First-principles data

DFT (PBEsol) predicts that ZnC2Se2 in Pc has a mean distance from the Zn site to its 3 nearest neighbours of 2.192 Å.